Simulation summary

Compound, Symmetry, Case, Functional, Result
ordered In₀.₈₇₅Ga₀.₁₂₅P, F4̄3m, (100) surface plane, r2SCAN+rVV10, surface energy per unit area 1.11 J/m^2
Rb₇Ce₄GdS₁₂, P2/m, -, r2SCAN+rVV10, cell volume per atom 29.4 Å3/atom
Pb₃Bi₂₄ThTe₁₂Se₁₂S₄, Cm, -, r2SCAN+rVV10, formation energy -0.40 eV atom⁻¹
Zr₆Pb₃C₄, P6̄m2, -, r²SCAN, Wulff-averaged surface energy 0.65 J/m^2; fractional area of the dominant set of symmetry-equivalent faces on the Wulff polyhedron 72 %; flatness of the crystal's equilibrium form 4.66; elongation of the Wulff shape 1; Wulff crystal sphericity 0.61; energy of formation of a 5 nm nanocrystal -0.651 eV atom⁻¹